With PBEsol + Landauer transport, we obtain for the Σ17 (530)[001] symmetric tilt boundary in bcc molybdenum containing silver impurities (dopant on Mo site, 3.46 dopant atoms/nm²) (remark: the same calculation in r2SCAN missed its lab check on pure metals' clean boundaries; may not be converged) a solute-induced increase in specific grain boundary resistance of 0.069 fΩ m², a resistance-area product of 0.880 fΩ m², an average reflection probability R of 52.1 % and a G/A (Landauer) of 0.5920 ×10¹⁵ S/m². With LAK + Landauer transport, we obtain for S at the Σ9 (114)[1-10] symmetric tilt boundary in body-centred cubic W (interstitial occupancy, solute areal density of 1.17×10¹⁴ cm⁻²) (remark: the same calculation in r2SCAN missed its lab check on pure metals' clean boundaries; may not be converged) a solute-induced increase in specific grain boundary resistance of 0.12 fΩ m², a resistance-area product of 1.66 fΩ m², an average reflection probability R of 56.0 % and a G/A (Landauer) of 0.3365 ×10¹⁵ S/m². With r2SCAN + Landauer transport, we obtain for Sn substituting for Cu at the Σ5 (310)[001] symmetric tilt grain boundary in θ-CuAl2 (1.1 solute atoms/nm²) (remark: this method missed its lab check on pure metals' clean boundaries; may include another fault beside the boundary; may not be converged) a solute-induced increase in specific grain boundary resistance of 0.081 fΩ m², a resistance-area product of 0.583 fΩ m², an average reflection probability R of 35.1 % and a G/A (Landauer) of 0.6015 ×10¹⁵ S/m². With PBEsol + Landauer transport, we obtain for Cl solute at the hcp Ru (21-31) twin boundary (dopant on Ru site, 1.07 dopant atoms/nm²) (remark: the same calculation in r2SCAN missed its lab check on pure metals' clean boundaries; may not be converged) a solute-induced increase in specific grain boundary resistance of 0.050 fΩ m², a resistance-area product of 0.817 fΩ m², an average reflection probability R of 55.2 % and a G/A (Landauer) of 0.6763 ×10¹⁵ S/m². With r2SCAN + Landauer transport, we obtain for H at the Σ11 (332) symmetric tilt boundary about [1-10] in fcc Cu (interstitial occupancy, solute areal density of 3.34×10¹⁴ cm⁻²) (remark: this method missed its lab check on pure metals' clean boundaries; may not be converged) a solute-induced increase in specific grain boundary resistance of 0.077 fΩ m², a resistance-area product of 0.259 fΩ m², an average reflection probability R of 22.5 % and a G/A (Landauer) of 0.8697 ×10¹⁵ S/m². With PBEsol + Landauer transport, we obtain for the fcc Ir Σ9 (114)[1-10] symmetrical tilt grain boundary containing Mo (dopant on Ir site, 0.8 dopant atoms/nm²) (remark: the same calculation in r2SCAN missed its lab check on pure metals' clean boundaries; a lower structure may exist; may not be converged) a solute-induced increase in specific grain boundary resistance of 0.041 fΩ m², a resistance-area product of 0.584 fΩ m², an average reflection probability R of 54.6 % and a G/A (Landauer) of 0.9356 ×10¹⁵ S/m². With PBEsol + Landauer transport, we obtain for the Mn-on-Al substitutional defect at a CsCl-type RuAl Σ5 (210)[001] symmetric tilt CSL boundary (0.84 solute atoms/nm²) (remark: the same calculation in r2SCAN missed its lab check on pure metals' clean boundaries; what a magnetic solute adds depends strongly on the functional; may not be converged) a solute-induced increase in specific grain boundary resistance of 0.080 fΩ m², a resistance-area product of 1.78 fΩ m², an average reflection probability R of 70.4 % and a G/A (Landauer) of 0.3960 ×10¹⁵ S/m². Calculations on the Ag impurity in a Σ7 [-111](321) symmetric tilt boundary of FCC Rh (dopant on Rh site, 1.23 dopant atoms/nm²) with LAK + Landauer transport (remark: the same calculation in r2SCAN missed its lab check on pure metals' clean boundaries; may not be converged) yield a solute-induced increase in specific grain boundary resistance of 0.008 fΩ m², a resistance-area product of 0.502 fΩ m², an average reflection probability R of 53.9 % and a G/A (Landauer) of 1.073 ×10¹⁵ S/m². Calculations on the CsCl-type NiAl Σ3 (111)[1-10] symmetric tilt boundary with W replacing Al (1.76 solute atoms/nm²) with PBEsol + Landauer transport (remark: the same calculation in r2SCAN missed its lab check on pure metals' clean boundaries; may not be converged) yield a solute-induced increase in specific grain boundary resistance of 0.668 fΩ m², a resistance-area product of 1.35 fΩ m², an average reflection probability R of 59.3 % and a G/A (Landauer) of 0.4406 ×10¹⁵ S/m². With PBEsol + Landauer transport, we obtain for W substituting for Sc at the Σ5 (310)[001] symmetric tilt grain boundary in L12 Al3Sc (0.95 solute atoms/nm²) (remark: the same calculation in r2SCAN missed its lab check on pure metals' clean boundaries; may not be converged) a solute-induced increase in specific grain boundary resistance of 0.080 fΩ m², a resistance-area product of 1.84 fΩ m², an average reflection probability R of 51.6 % and a G/A (Landauer) of 0.2812 ×10¹⁵ S/m². With PBEsol + Landauer transport, we obtain for (111)-twinned MnP-type NiSi with Si replaced by P at the twin boundary (2.63 solute atoms/nm²) (remark: the same calculation in r2SCAN missed its lab check on pure metals' clean boundaries; may not be converged) a solute-induced increase in specific grain boundary resistance of 0.040 fΩ m², a resistance-area product of 1.51 fΩ m², an average reflection probability R of 48.3 % and a G/A (Landauer) of 0.3208 ×10¹⁵ S/m². With r2SCAN + Landauer transport, we obtain for F segregated at the fcc Al Σ5 (310)[001] symmetric tilt GB (dopant on Al site, 3.96 dopant atoms/nm²) (remark: this method missed its lab check on pure metals' clean boundaries; the solute changed the boundary's structure; may not be converged) a solute-induced increase in specific grain boundary resistance of 0.46 fΩ m², a resistance-area product of 0.806 fΩ m², an average reflection probability R of 53.7 % and a G/A (Landauer) of 0.6659 ×10¹⁵ S/m². With PBEsol + Landauer transport, we obtain for Ru substituting for Ti at the (113) twin boundary in C54 TiSi2 (1.4 solute atoms per nm², with a the shortest axis and c the longest) (remark: the same calculation in r2SCAN missed its lab check on pure metals' clean boundaries; may not be converged) a solute-induced increase in specific grain boundary resistance of 0.28 fΩ m², a resistance-area product of 1.93 fΩ m², an average reflection probability R of 53.7 % and a G/A (Landauer) of 0.2779 ×10¹⁵ S/m².